Simulation summary

When a surface Zr atom (bonded to 6 O, and to O of the adsorbate; 1.1 Å below the adsorbate-free surface's top heavy atom) beside the adsorbed product of the step O-H* + MoO2Cl2 → O-MoO2Cl* + HCl on hydroxylated monoclinic ZrO2(001), with 7.5 bridging OH per nm² (coverage 0.93 per nm²) is calculated with r2SCAN ΔSCF on r2SCAN+rVV10 geometries (remark: its lab check passed, but had no case like this; the product may have lower forms; less sure for a transition metal in a compound), the core-level Zr 3d5/2 binding-energy shift (relative to the substrate's own line) is -0.11 eV, the initial-state part of the Zr 3d5/2 shift (relative to the substrate's own line) is -0.27 eV and the final-state (screening) part of the Zr 3d5/2 shift (relative to the substrate's own line) is 0.16 eV.